Computed values

Calculations on a film, in (001) orientation, of indium phosphide (slab thickness of about 14 Å) with GGA-PBE yield a DOS within ~0.2 eV of E_F of 0.565 states/eV per atom. With SevenNet-l3i5 (machine-learned potential), we obtain for rhombohedral Sn2CoMnO6 (R3, #146) (remark: not the ground state) a cell volume per atom of 12 Å^3/atom. With RPBE, we obtain for the (10-10) trigonal NbMoAs2 surface (P-3m1, #164) (14.4 Å thick) (remark: doubtful: it includes the strain energy of another functional's geometry) an E_surf of 1.2 J m⁻². Calculations on orthorhombic NiPdGe2 (Pmn2_1, #31) with GGA-PBEsol yield a cell volume per atom of 15 Å^3/atom. With HSE, we obtain for a neutral Ga vacancy defect (v_Ga) in trigonal Al2GaAs3 (P3m1, #156) (in-plane biaxial strain of +1%, (0001) orientation (pseudocubic {111}), 54-atom simulation cell) a theoretical occupied-unoccupied gap of 0.258 eV and a maximum spin magnetic moment on a single atom of 0.288 μB. With r2SCAN+D3(BJ), we obtain for the (11-20) trigonal Mg2SSe surface (P3m1, #156) (6.2 Å thick) an ionization potential of 6.4 eV. Calculations on rhombohedral ScSbSe2Te (R3m, #160) with HSE yield a theoretical VBM–CBM gap of 0.8 eV. Calculations on Bi substituting for W in Ta2WMo2C5 (P3m1) (1 in 4) with GGA-PBEsol yield a DOS within ~0.4 eV of E_F of 0.402 states/eV per atom. Experiment gives SiO2 (phase not stated) an electron affinity of 0.9 eV. With LDA, we obtain for the (001) surface of stishovite (SiO2) (P42/mnm) (6.7 Å film) a CBM depth below vacuum of 4.5 eV. Calculations on the (001) surface of FeB-type TiSi (Pnma) (7.4 Å film) with GGA-PBEsol yield a mean nearest-neighbour distance of 2.441 angstrom, a film thickness measured between the outermost atomic centers of 6.567 angstrom and a minimum interatomic distance of 2.354 angstrom. Calculations on a neutral Si vacancy defect (v_Si) in C54 titanium disilicide (-3% biaxial (010) strain, 36-atom supercell, Si-rich conditions) with SevenNet-l3i5 (machine-learned potential) yield a ΔE_f of 1.6 eV. With rev-vdW-DF2, we obtain for a neutral H interstitial defect (H_i) in rhombohedral Al2GaInSe6 (R3, #146) (pure-element reservoirs, 30-atom supercell) (remark: doubtful: it includes the strain energy of another functional's geometry) a ΔE_f of 1.3 eV. With TASK, we obtain for P substituting for Se (next to 1 Cd and 3 Mg) in MgCdSe2 (P3m1) (25% P) (remark: doubtful: the moment doesn't fit the electron count, so bands are partly filled on this k-mesh) a total spin magnetic moment of the cell of 0.682 μB and a maximum spin magnetic moment on a single atom of 0.273 μB. With SevenNet-0 (machine-learned potential), we obtain for the (0001) trigonal MnNb2 surface (P-3m1, #164) (5.7 Å thick) an E_surf of 2.3 J m⁻². Calculations on the (100) orthorhombic WGeSi surface (Cmmm, #65) (9.2 Å thick) with r²SCAN (remark: doubtful: it includes the strain energy of another functional's geometry) yield an E_surf of 2.0 J m⁻². Calculations on an Al dopant on a Ge site (Al_Ge) in scheelite hafnium germanate (dopant: Al, 25%) with GGA-PBE yield a unit cell dimension a of 4.894 angstrom, a unit cell dimension c of 10.55 angstrom, an average bond length at the dopant site (4 nearest neighbors) of 1.813 angstrom and a relative variation of the volume per atom of -0.217 %.